Calculated properties

Crystal & Symmetry & System & Functional & Remark & Result & experimental value \\
\hline
α-cristobalite SiO2(101) with 4.9 single silanols per nm² & - & band of the skeletal bend at C bonded to Mo and O (mixed with the skeletal bend at Mo bonded to five C and O; the 2nd highest in wavenumber of 4 such; 3 modes per cell) at the reacting site after the step Mo(CO)6 → Mo(CO)5* + CO, 1.6 nm² cell & r²SCAN+rVV10 & such values missed their lab check in r2SCAN+rVV10; the product may have lower forms & intensity-weighted mean harmonic frequency 554 cm⁻¹; vibrational wavenumber in the harmonic approximation with hydrogen exchanged for deuterium 554 cm⁻¹ & - \\
borophosphosilicate glass with a 3:2:14 molar ratio of boron to phosphorus to silicon (model composition Si$_{28}$B$_{6}$P$_{4}$O$_{75}$) & - & reaction P=O + H2O → P(OH)-OH of one molecule with one P=O bond, at one 1.46 Å bond picked for a low transition state, with the attacked P bonded to 4 O, and the double bond's O to 1 P, at the transition state & r²SCAN+rVV10 & the glass is a bond-switching model; other bonds change too; a higher saddle may lie on the way & imaginary wavenumber ν̃‡ with the spectator glass atoms fixed 619 cm⁻¹; distance from the attacked P to the double bond's O 1.52 Å; distance of the molecule's oxygen atom from the attacked phosphorus atom 2.61 Å; distance between the O of the molecule and the transferred H 1.31 Å; distance from the double bond's O to the transferred H 1.16 Å & - \\
adsorbed HF on Si-terminated TaSi$_{2}$(10$\bar{1}$2) & - & - & RPBE//rev-vdW-DF2 & the same calculation in rev-vdW-DF2 missed its lab check on binding energies & adsorption free energy in the harmonic approximation at 200 °C and 10 Pa 0.85 eV; adsorption free energy in the harmonic approximation at 300 °C and 10 Pa 1.03 eV; adsorption free energy in the harmonic approximation at 400 °C and 10 Pa 1.21 eV & - \\
titanium mononitride (TiN) & No. 225 & with an isotropic external pressure maintained at 8 GPa & GGA-PBEsol & - & cell length a 4.168 Å & TiN (rock salt (B1), Fm-3m) at ambient pressure: a = 4.234 Å (powder, X-ray diffraction) \\
the gas-phase ion-pair formation e⁻ + Ag(OH) → Ag⁺ + OH⁻ + e⁻ & - & - & CCSD(T)//ωB97X-D3(BJ) & not checked against measurements & 0 K thermochemical threshold energy 8.17 eV & - \\
interstitial O$_{2}$ in a-In$_{2}$O$_{3}$ & - & site beside a cavity, triplet O$_{2}$ when q = 0, no metal–O bond at either end & HSE06 hybrid DFT & a learned potential made the glass; not checked against measurements, and a related check on crystals missed; one site in one model & (-2/0) charge transition level below the CBM 0.03 eV; (-1/0) charge transition level below the CBM 0.34 eV; (-2/-1) charge transition level below the CBM -0.27 eV & - \\
the aqueous cleavage of the Si-Si bond of Si(SiH3)(OH)F-SiH3 (a cluster model of silicon) by HF2⁻ & - & 3 further explicit waters, etchant at 1 mol/L, associative path & ωB97M-V/SMD//B3LYP-D4 & this method missed its lab check & ΔG of the reactant complex vs. separated reactants (25 °C) 18.7 kJ mol⁻¹; Gibbs energy of activation for TS1 measured from the separated reactants (Si-F formation and H transfer, 25 °C) 22.3 kJ mol⁻¹; Gibbs free energy of the first intermediate (adduct) relative to the separated reactants at 25 °C 5.2 kJ mol⁻¹; relative Gibbs energy of TS2 (Si-Si cleavage, 25 °C, separated reactants = 0) 51.5 kJ mol⁻¹; relative Gibbs energy ΔG of INT2 (bond cleaved, incoming group bound to the central atom, 25 °C, separated reactants as zero) 42.1 kJ mol⁻¹; free energy of the third transition state (2 hydrogen transfers) relative to the isolated reactants at 25 °C 46.1 kJ mol⁻¹ & - \\
4H-silicon carbide & - & defect pair of N in an interstitial position and P on the Si site, 4H polytype, charge +1, spin 1/2, on the quasi-cubic site of Si, about C1 symmetry, nucleus: N with 1 C at 1.36 Å and 2 Si at 1.70 to 1.72 Å, part of the defect, 1.36 Å from the atom with the most spin & DD-PBE0 on HSE06 geometries & - & ¹⁴N Fermi contact hyperfine constant -2.34 MHz; ¹⁴N dipolar HFCC A$_{dip}$ (A∥ = A$_{iso}$ + 2A_dip) 4.87 MHz; ¹⁴N NQCC -3.50 MHz; spin-up minus spin-down electron count in the atom's Voronoi cell 0.077 electrons & - \\
metal-ferroelectric-metal stack of (001)-oriented P4mm PbTiO$_{3}$ and Pt(001) electrodes at zero bias & - & 17 cation planes thick, ending in TiO2, fcc Pt strained to fit the film, abrupt single-domain model, with Nb in place of all the outermost cations at its top interface, polarized away from the top interface & HSE06 band edges on the r²SCAN+rVV10 line-up & this method missed its lab check & electron SBH at the interface on the tail side of the polarization vector 0.86 eV; n-type Schottky barrier with polarisation pointing towards the interface 1.04 eV; p-type Schottky barrier with polarisation pointing away from the interface 2.08 eV; hole SBH at the interface on the head side of the polarization vector 1.91 eV & - \\
the gas-phase reaction MoCl5 + Si(NH2)(OSiH3)3 → Mo(NH2)Cl4 + SiCl(OSiH3)3 & - & second reactant: a molecular model of an amino group on oxide; surface modeled: silicon oxynitride & PBE0-D3(BJ)//ωB97X-D3(BJ) & not checked against measurements & activation enthalpy at 298 K relative to the separated reactants on the doublet surface 0.2 kJ mol⁻¹ & - \\
low-density non-crystalline InGaZnO$_{4}$ (mass density 5.53 g/cm³) & - & Ga atom (bonded to 4 O at 1.82 to 1.88 Å), quenched sample no. 3, free of defects & r²SCAN with semicore states & such values missed their lab check; a learned potential made the glass & ⁷¹Ga quadrupole coupling C_Q (eQV_zz/h) -12.4 MHz & - \\
monoclinic (P21/c) Hf0.5Zr0.5O2 with Ga on 6.25% of the cation sites and compensating vacancies on 1.56% of the O sites & - & clamped to the polar phase's (001) plane at -3% biaxial strain, in its own lowest orientation, one quasi-random Hf15Zr15Ga2O63 cell & GGA-PBEsol & not checked against measurements & shortest pseudocubic lattice parameter 4.872 Å; pseudocubic lattice parameter b$_{pc}$, with a$_{pc}$ ≤ b$_{pc}$ ≤ c$_{pc}$ 5.078 Å; longest pseudocubic lattice constant 5.399 Å & - \\
rhombohedral LaAlO3 & R-3c & interstitial H, in the lowest form on its migration path & GGA-PBEsol & rough, as the host's stress is far from linear; a rival form or path lies close; not checked against measurements & trace of the relaxation volume tensor for q = -1, E$_{F}$ at the VBM 5.7 Å^3; relaxation volume for q = -1, E$_{F}$ at the CBM 6.9 Å^3 & - \\
HfF$_{4}$($\bar{1}$11) surface & - & ligand transfer F* + Hhfac → hfac* + HF, which hands hfac to a top Hf atom (originally bonded to 6 F), 1.78 nm² surface cell & HSE06-D3(BJ)//r²SCAN+rVV10 & not checked against measurements & reactant adsorption energy before reaction (negative means binding) -0.93 eV; overall reaction energy, separated reactants to separated products -0.52 eV; ΔE$_{rxn}$ (separated reactants → adsorbed products, before desorption) -0.93 eV; product desorption energy 0.41 eV & - \\
Ga-Zn-O in the amorphous phase (Ga:Zn at. ratio 2:1) & - & Zn atom (bonded to 4 O; to 5 O without the defect; 2.57 Å from the defect) at an O vacancy (charge +2; the missing O was bonded to 2 Ga and 2 Zn; nearest metals Ga at 1.8 Å, Zn at 2.3 Å, Zn at 2.6 Å, Ga at 2.6 Å and Zn at 3.0 Å) & r2SCAN meta-GGA & not checked against measurements; a learned potential made the glass; includes a lasting rearrangement of the glass; without the cell's charged background, about 0.2 eV higher per unit of positive charge; with the core hole its sign may differ & initial-state Zn 1s core-level shift (CLS) from the mean Zn binding energy in the defect-free film -0.06 eV; defect-induced initial-state shift in the Zn 1s binding energy of the same atom 0.37 eV & - \\
P + Ru system (two neutral atoms in free space) & - & vs. E$_{cm}$, classical scattering on the repulsive part of V(r), lowest state found & scalar-relativistic LDA & not checked against measurements & cross section for momentum transfer at an energy of 100 eV 3.57 Å²; cross section for momentum transfer at an energy of 300 eV 2.27 Å²; cross section for momentum transfer at an energy of 1000 eV 1.16 Å²; cross section for momentum transfer at an energy of 3000 eV 0.559 Å² & - \\
MgCu2 & Fd-3m & - & r2SCAN meta-GGA & - & cell length a 6.957 Å & a = 7.05 Å (cubic Laves, MgCu2 type) \\
Cd$_{3}$In & No. 221 & relaxed using the r2SCAN functional & LAK + Boltzmann transport with a constant mean free path & the same calculation in r2SCAN missed its lab check; the lattice has imaginary phonons at 295 K in one or more functionals & single-band carrier concentration at 295 K from the absolute value of the mean R$_{H}$ 31.8 ×10²² cm⁻³; Hall-effect mobility at 295 K per nm of carrier mean free path 0.233 cm²/Vs & - \\
Rh(001)/Pca2_1-Hf$_{0.5}$Zr$_{0.5}$O$_{2}$(001)/Rh(001) junction in short circuit & - & 8 cation layers, ordered cation arrangement, fcc rhodium pseudomorphic to the film, single ferroelectric domain, abrupt junctions, P relative to centrosymmetric cubic fluorite & PBEsol on r²SCAN+rVV10 geometries & the same calculation in HSE06 missed its lab check; the electrode is strained by up to 6.2%; an electrode reconstructed & electron SBH at the interface on the tail side of the polarization vector 1.96 eV; n-type Schottky barrier with polarisation pointing towards the interface 2.33 eV; p-type Schottky barrier with polarisation pointing away from the interface 2.08 eV; hole SBH at the interface on the head side of the polarization vector 1.71 eV & - \\
single Mo-for-Al substitution 4.4 Å under the mixed Al–Ir termination of IrAl(110) & - & - & rev-vdW-DF2 & this method missed its lab check on pure metals & substitution energy of Mo for Al relative to bulk Mo and bulk Al 3.41 eV & - \\
Si(001)-(2×1) with all other surface sites capped by H & - & reaction AsH2* + H* → AsH* + H2(g) (elimination from an adsorbed fragment; the group's H leaves with the other site's H) at the two atoms of one dimer (Ge-AsH2 and Ge-H), 2.36 nm² surface cell & rev-vdW-DF2//r²SCAN+rVV10 & not checked against measurements; a spin crossing wasn't calculated; its electronic state is in doubt; the path's product lies well above the lowest & reverse activation energy from the adsorbed products -0.05 eV & - \\
amorphous indium gallium zinc oxide with an atomic ratio of In:Ga:Zn = 10:1:1 & - & H atom (neighbours In at 1.80 Å (which has 4 O); nearest O at 2.53 and 2.65 Å) at interstitial H (charge -1; as H on metal; nearest metals In at 1.8 Å, In at 2.7 Å, In at 2.7 Å, In at 3.1 Å and In at 3.1 Å) & LAK on r²SCAN geometries & such values missed their lab check, which had only other elements; a learned potential made the glass; usually not the lowest form at this charge & C_Q (e²qQ/h) of ²H 0.051 MHz; EFG asymmetry parameter η 0.05 & - \\
H-transfer step from adsorbed AlHI to the Mo(110) surface, AlHI* → AlI* + H* & - & - & optB88-vdW//rev-vdW-DF2 & the same calculation in rev-vdW-DF2 missed its lab check; an adsorbate has partly split & activation barrier relative to the adsorbed reactant 0.02 eV & - \\
free-standing α-Ga$_{2}$O$_{3}$(0001) thin film (corundum, R$\bar{3}$c, 6 cation layers) & - & H$_{2}$O adsorbed on both surfaces at 2 per 22 Å² each, indexed to lattice parameters 5.0, 5.0 and 13.4 Å & r²SCAN+rVV10 & the same calculation in HSE06 missed its lab check; some molecules are loosely bound and turn easily; sensitive to the arrangement of H; the k-mesh can miss a band edge & ionisation potential from the bulk valence band maximum averaged over the two faces 7.42 eV & - \\
(40$\bar{4}$5)[1$\bar{2}$10] symmetric tilt grain boundary of hcp Ru & - & - & LAK + Landauer transport & the same calculation in r2SCAN missed its lab check & specific resistance (resistance × area) 0.579 fΩ m²; mean electron reflectivity 49.3 %; Landauer conductance divided by cross-sectional area 0.8508 ×10¹⁵ S/m² & - \\
gas-phase reaction Al(MeCp) → Al + MeCp & - & - & a collision-limit estimate on ωB97M(2)//PBE0-D3(BJ) with Lindemann falloff & not checked against measurements & log k upper limit (base 10, k in s⁻¹) at 300 °C and 100 Pa N$_{2}$ -18.4 & - \\
an isolated pair of neutral Tc and Tl atoms & - & lowest electronic state found, head-on collision, by centre-of-mass energy & scalar-relativistic r²SCAN & not checked against measurements; r2SCAN's free Tc atom has a configuration that isn't the lowest in CCSD(T); lacks spin-orbit coupling, which matters here & distance of closest approach at 1 eV 2.090 Å; distance of closest approach at 3 eV 1.983 Å; distance of closest approach at 10 eV 1.788 Å; distance of closest approach at 30 eV 1.545 Å; distance of closest approach at 100 eV 1.247 Å & - \\
[Zn(P$_{2}$O$_{7}$)(H$_{2}$O)$_{4}$]²⁻ dianion in the aqueous phase & - & octahedral, singlet, ligand bound by 2 phosphoryl O; ligand, in any protonation state: pyrophosphate & B3LYP-D4/C-PCM with 12 explicit outer waters & - & Zn–O(ligand phosphoryl) bond distance (mean) 2.074 Å; average zinc–water bond length 2.171 Å; H-bond count with outer waters (solute as donor) 4; number of H-bonds accepted from outer-shell waters 11 & - \\
monoclinic zirconium dioxide & No. 14 & O self-interstitial, charge +2, C1 symmetry, local vibrational mode: the only one & r2SCAN meta-GGA & may lie within the host's longitudinal optical band & KE(defect O)/KE(mode) 0.50; fraction of the mode's kinetic energy on one O atom 1.46 Å from the defect O atom 0.29; fraction of the mode's kinetic energy on one O atom 1.49 Å from the defect O atom 0.17 & - \\
Hf-substituted perovskite SrTiO$_{3}$ (1 Hf on Ti sites per 4 formula units) & - & P4 film in (001) orientation, strained -1% along both in-plane directions, a ≤ b in the pseudocubic basis & PBEsol on r²SCAN+rVV10 geometries & not checked against measurements; functionals give different space groups; for one orientation of the dopants & ⟨Z*$_{aa}$⟩ of Sr 2.49 e; average Sr Born charge Z* parallel to b 2.49 e; average Born effective charge of Sr along the c axis 2.63 e; ⟨Z*$_{aa}$⟩ of Hf 6.39 e; average Hf Born charge Z* parallel to b 6.39 e; average Born effective charge of Hf along the c axis 6.44 e & - \\
CH$_{2}$C* → CHC* + H* on Al/Ni-terminated NiAl(110) & - & - & r²SCAN+rVV10//rev-vdW-DF2 & the same calculation in rev-vdW-DF2 missed its lab check & activation barrier relative to the adsorbed reactant 0.83 eV & - \\
amorphous indium gallium zinc oxide with an atomic ratio of In:Ga:Zn = 3:1:2 & - & H on metal at an O vacancy holding two H (charge +2) & LAK on r²SCAN geometries & such values missed their lab check, which had only other elements; a learned potential made the glass; some sites include a lasting rearrangement of the glass & ²H nuclear quadrupole coupling constant C_Q (mean absolute value, 5 sites) 0.057 MHz; smallest absolute ²H quadrupole coupling constant C_Q among 5 sites 0.044 MHz; ²H nuclear quadrupole coupling constant C_Q (absolute value, maximum over 5 sites) 0.072 MHz; SD (1σ) of abs(C_Q) for ²H over 5 sites 0.012 MHz & - \\